Calculations on single Bi atom on freestanding monolayer 1H-WSe₂ with one W and three adjacent Se atoms removed from the upper face (at the transition state for passing through) with r2SCAN+rVV10 yield a height above the sheet's mid-plane of -1.19 Å, a Bader charge of Bi of 0.44 e, a Hirshfeld moment of Bi of 0.07 μB, a net spin moment of 1 μB, a shortest Bi-W distance of 2.73 Å and a shortest Bi-Se distance of 2.77 Å. With transition-state theory on rev-vdW-DF2//r2SCAN+rVV10 (no better than guessing on published processes), we obtain for the initial uptake of bis(ethylcyclopentadienyl)ruthenium after the inhibitor 1,3-dimethylimidazol-2-ylidene (100 Pa; a full layer wherever it stays) on bare Ru(0001) versus amorphous SiO2 with 4.1 OH per nm² (precursor at 10 Pa) (remark: this method missed its lab check on sticking probabilities; first steps on ideal surfaces, not a film's selectivity; one patch of a glass that a learned potential made; the slab has a lower form; this approach missed its lab check on selectivity; uptake on Ru(0001) is rough; uptake on SiO2 is rough) a log10 of the uptake rate on Ru(0001) over that on SiO2 (250 °C) of -6.0. With r2SCAN+rVV10, we obtain for the reaction Si-H + H2 → Si-H + H2 of one molecule with one Si-H bond in hydrogenated amorphous silicon carbonitride (SiCN:H) with 39% H (modelled as Si36N22C28H54) (at one 1.48 Å bond picked as typical, with the attacked Si bonded to 1 H, 1 N and 2 C, and the leaving H to 1 Si) (remark: the glass is a bond-switching model; an exchange, so it measures only a rearrangement of the glass) a zero-point correction to the reaction energy (from the free gas and the empty glass, with the by-product removed to the gas) of 0.00 eV. With transition-state theory on rev-vdW-DF2//r2SCAN+rVV10, we obtain for MoCl5 adsorbed on a full inhibitor layer of ethanol (bound by EtOH → C2H5O* + ½ H2; 5.9 per nm²), less one molecule per cell, on clean Mo(110) surface (1.54 nm² cell, gas at 10 Pa) (remark: not checked against measurements; the inhibitors move aside, over an unknown barrier; the reference layer relaxed to a lower form; with estimated vibrations) a log10 of the equilibrium fractional coverage by the intact molecule, ignoring reactions (400 °C) of 0.0. With PBE0-D3(BJ), we obtain for the gas-phase reaction TaI5 + H2 → TaHI4 + HI (remark: not checked against measurements) a reaction enthalpy at 298 K of 90.4 kJ/mol and a reaction entropy at 298 K and 1 bar of 40 J/(mol K). Calculations on ClF₃ adsorbed on hydroxylated monoclinic HfO₂(1̄11) with 2.3 × 10¹⁴ terminal and 2.3 × 10¹⁴ bridging OH per cm² (coverage 0.76 per nm², intact) with r2SCAN+rVV10 (remark: not checked against measurements; partly dissociated, with a bond stretched by over 18%; at best metastable, as a reacted form is lower in r2SCAN+rVV10) yield an adsorption energy (negative if bound) of -2.11 eV. Calculations on Cl-substituted bixbyite In₂O₃(111) (initially bare, 0.6 O nm⁻² replaced, 2 Cl for each) (1.78 nm² cell) with r2SCAN+rVV10 yield a shift of the vacuum level from the unmodified surface (against the potential deep in the slab) of 0.23 eV. With PBE0-D3(BJ)/SMD//B3LYP-D4, we obtain for Si-H bond cleavage in Si(GeH₃)₂(OH)-H (SiGe cluster model) by aqueous HF (3 further explicit waters, etchant at 1 mol/L, associative path) (remark: this method missed its lab check) a Gibbs energy barrier at 25 °C (largest rise from the reactants or any minimum reached first) of 63.3 kJ/mol and a log10 of the Eyring rate per bond in s⁻¹ (25 °C, 1 mol/L of etchant) of 1.7.